Calculated properties

r²SCAN gives filled skutterudite CeFe4P12 (Im-3) a cohesive energy of 4.32 eV per atom. r2SCAN+rVV10 predicts that CsB₃O₅ (P2₁2₁2₁) has a cohesive energy of 6.40 eV per atom. r2SCAN+rVV10 predicts that Ba₂YGaTe₅ (Cmc2₁) has a cohesive energy of 4.26 eV per atom. r2SCAN+rVV10 gives B2 CoAl (Pm-3m) a cohesive energy of 4.90 eV per atom. r2SCAN+rVV10 predicts that Ag (Fm-3m) has a cohesive energy of 3.17 eV per atom. Measurements on it find a cohesive energy of 284 kJ/mol, or 2.94 eV per atom (0 K). r2SCAN+rVV10 gives ferruccite (NaBF4) (Cmcm) a cohesive energy of 5.04 eV per atom. r2SCAN+rVV10 gives LaRh (Cmcm) a cohesive energy of 5.77 eV per atom. r²SCAN gives Ni₂NbAl (Fm-3m) a cohesive energy of 5.27 eV per atom. r2SCAN+rVV10 predicts that trippkeite CuAs₂O₄ has a cohesive energy of 4.25 eV per atom. r²SCAN gives rock-salt RbCl a cohesive energy of 3.25 eV per atom. Experimentally, RbCl (Fm-3m) has a cohesive energy of 3.3 eV per atom. r²SCAN predicts that CuSO₄ (Pnma) has a cohesive energy of 4.22 eV per atom. Experimentally, it has a cohesive energy of 2385.2 kJ/mol (298.15 K, atomisation enthalpy at 298 K). r2SCAN+rVV10 predicts that MnSiO₃ (P2₁/c) has a cohesive energy of 6.00 eV per atom. r2SCAN+rVV10 predicts that La₅Ge₃ (P6₃/mcm) has a cohesive energy of 4.98 eV per atom. r2SCAN+rVV10 predicts that kesterite Cu2ZnGeS4 (I-4) has a cohesive energy of 3.86 eV per atom. r2SCAN+rVV10 predicts that Cr₂SiO₄ (Fddd) has a cohesive energy of 5.77 eV per atom. r²SCAN gives wurtzite BeO a cohesive energy of 6.30 eV per atom. Experimentally, BeO (P63mc) has a cohesive energy of 1183.1 kJ/mol (298 K, enthalpy of atomisation at 298.15 K).